r²SCAN predicts that Ir$_2$ZrSi (Cmcm) (-2.25% (010) biaxial strain, out-of-plane dimension fixed) has a mean distance to the nearest neighbour of 2.482 Å, a shortest distance from Zr to its first shell of neighbours of 2.725 Å and a longest distance from Zr to its first shell of neighbours of 3.247 Å.
rev-vdW-DF2 gives Sn$_2$VHfS$_8$ (P3m1) (+1% (0001) biaxial strain) a magnetic moment of 0.1 μB per atom.
HSE12s predicts that Y8C2BiPb3 (Amm2) has a density of states within about 0.4 eV of the Fermi level of 0.407 states/eV per atom.
MACE-MPA-0 (machine-learned potential) predicts that HgGeO3 (R-3c, No. 167) has a shear modulus (Hill average) of 77.15 GPa, a Young's modulus (Hill average) of 200.5 GPa, a Poisson's ratio (Hill average) of 0.299, a longitudinal speed of sound in a polycrystal of 5.356 km/s, a transverse speed of sound in a polycrystal of 2.866 km/s and an elastic Debye temperature of 424.0 K.
r²SCAN gives InLaSr$_2$Te$_4$ (P2/m) a calculated smallest direct gap of 0.829 eV.
PBEsol predicts that PtZrGe$_4$ (P2/m) has a density of states within about 0.2 eV of the Fermi level of 0.527 states/eV per atom.
PBEsol predicts that Pt$_5$Co (C2/m) (at a pressure of 16 GPa) has a longitudinal speed of sound in a polycrystal of 4.913 km/s, a transverse speed of sound in a polycrystal of 2.331 km/s and an elastic Debye temperature of 326.2 K.
HSE06 gives LuBiO4 (I41/amd) a density of 8.235 g/cm³, a mean distance to the nearest neighbour of 2.025 Å, a lattice constant a of 7.218 Å, a lattice constant c of 6.934 Å and a mean distance from the Bi site to its 4 nearest neighbours of 1.977 Å.
LDA gives Si$_2$H$_8$N$_2$ (P2$_1$/c) (at a pressure of 2 GPa) an electron effective mass of 0.55 electron masses.
SevenNet-l3i5 (machine-learned potential) gives FeMo$_4$Nb$_5$ (P4/mmm) an elastic constant C44 of 38.29 GPa, a Poisson's ratio (Hill average) of 0.408, a longitudinal speed of sound in a polycrystal of 5.331 km/s, a transverse speed of sound in a polycrystal of 2.105 km/s and an elastic Debye temperature of 278.4 K.
MVS predicts that Cu$_{12}$MoCr$_2$ (I4/m) has a magnetic moment of 0.5 μB per atom.
PBEsol predicts that Mn$_3$VSe$_6$ (R$\bar{3}$) (-1.6% (0001) biaxial strain) has a calculated band gap of 0.0 eV.
r²SCAN predicts that La2AlTe (R-3m) has an elastic Debye temperature of 212.3 K.
HSE06 gives BiSbSi$_2$O$_7$ (C2) a calculated smallest direct gap of 3.400 eV and a median energy of the optical transitions of 9.158 eV.
r²SCAN gives NiCo$_3$Ir (Imm2) a bulk modulus of 222 GPa.
MACE-MPA-0 (machine-learned potential) gives NiPdMn$_4$ (Amm2) (remark: without LO-TO splitting) a highest zone-center phonon of 222 cm⁻¹.
PBEsol gives Ba$_2$KO$_6$I (R$\bar{3}$) (uniaxially strained by +0.8% along [11$\bar{2}$0]) a volume of 16 Å³ per atom.
PET-OMAD-S (machine-learned potential) gives RbBrCl$_2$ (R$\bar{3}$m) (-2% (0001) biaxial strain) an energy relative to the unstrained cell of 2.343 meV/atom and a mean in-plane stress, positive in tension of -0.670 GPa.
rev-vdW-DF2 gives Nb$_2$PtSe$_6$ (C2/m) (+0.8% (010) biaxial strain) a density of states within about 0.2 eV of the Fermi level of 0.212 states/eV per atom, an energy relative to the unstrained cell of 0.748 meV/atom and a mean in-plane stress, positive in tension of 0.794 GPa.
HSE06+BSE gives SiNH$_6$F (R3m) a binding energy of the lowest direct exciton of 1.211 eV, an energy of the lowest bright exciton of 5.673 eV and a refractive index at 589 nm with excitons of 1.618.
SevenNet-0 (machine-learned potential) gives YCaPTe (R3m) (in the CaLaPTe lattice) a bulk modulus of 43 GPa.
PBEsol predicts that PbZn6Te7 (R3m) (on the lattice of PbCd6Te7) has a mean distance to the nearest neighbour of 2.816 Å and a mean distance from the Zn site to its 4 nearest neighbours of 2.794 Å.
MACE-MPA-0 (machine-learned potential) gives WNi3 (P4/mmm) a volume of 12 Å³ per atom.
HSE06 predicts that SnTi$_2$PbO$_6$ (Amm2) (uniaxially strained by -1.5% along [100]) (remark: doubtful) has an electron effective mass of 1.29 electron masses.